Computed values

At the r²SCAN level, LaIrCd (space group Cmcm) shows a L* value of 78, an a* (CIELAB colour) of 1, a b* value of -2 and a metric chroma C*ab of 2.
According to r²SCAN, tetragonal intermetallic SrAuZn3 (space group #107) has a L* value of 89, an a* (CIELAB colour) of 0.00, a b* value of 4 and a metric chroma C*ab of 4.
At the r²SCAN level, tetragonal intermetallic PdAg2Au (space group #139) shows a L* value of 79, an a* (CIELAB colour) of 3, a b* value of 6 and a metric chroma C*ab of 7.
At the r²SCAN level, rhombohedral intermetallic Sc2NiRh3 (space group #166) shows a L* value of 86, an a* (CIELAB colour) of 0.00, a b* value of 2 and a metric chroma C*ab of 2.
At the r²SCAN level, ZrIn2 (space group Cmmm) shows a L* value of 79, an a* (CIELAB colour) of 0.00, a b* value of 0.00 and a metric chroma C*ab of 0.00.
At the r²SCAN level, orthorhombic intermetallic NiCu5Au6 (space group #71) shows a L* value of 84, an a* (CIELAB colour) of 1, a b* value of 9 and a metric chroma C*ab of 9.
At the r²SCAN level, hexagonal yttrium gold carbide (Y3AuC2) (space group #194) shows a L* value of 81, an a* (CIELAB colour) of 0.00, a b* value of 2 and a metric chroma C*ab of 2.
According to r²SCAN, tetragonal lanthanum ruthenium silver nitride (La2RuAgN) (space group #123) has a L* value of 80, an a* (CIELAB colour) of -1, a b* value of 10 and a metric chroma C*ab of 10.
According to r²SCAN, Ca4Pd7Au6 (space group Im-3m) has a L* value of 74, an a* (CIELAB colour) of 2, a b* value of -3 and a metric chroma C*ab of 3.
According to r²SCAN, tetragonal Y2Cu2B2CN (space group #99) has a L* value of 73, an a* (CIELAB colour) of 7, a b* value of 11 and a metric chroma C*ab of 13.
At the r²SCAN level, orthorhombic intermetallic SrAuAl2 (space group #63) shows a L* value of 77, an a* (CIELAB colour) of 6, a b* value of -1 and a metric chroma C*ab of 7.
At the r²SCAN level, monoclinic yttrium palladium germanide (Y3PdGe3) (space group #12) shows a L* value of 72, an a* (CIELAB colour) of -1, a b* value of 0.00 and a metric chroma C*ab of 1.
According to r²SCAN, tetragonal scandium gallium germanide (ScGa2Ge) (space group #123) has a L* value of 86, an a* (CIELAB colour) of -2, a b* value of -1 and a metric chroma C*ab of 2.
At the r²SCAN level, orthorhombic lanthanum ruthenium silicide (La2RuSi3) (space group #69) shows a L* value of 74, an a* (CIELAB colour) of -1, a b* value of 1 and a metric chroma C*ab of 1.
According to r²SCAN, hexagonal gallium niobium sulfide (GaNbS2) (space group #187) has a L* value of 74, an a* (CIELAB colour) of -3, a b* value of 1 and a metric chroma C*ab of 3.
At the r²SCAN level, rhombohedral Eu2BN2Cl (space group #166) shows a L* value of 44, an a* (CIELAB colour) of 7, a b* value of 9 and a metric chroma C*ab of 11.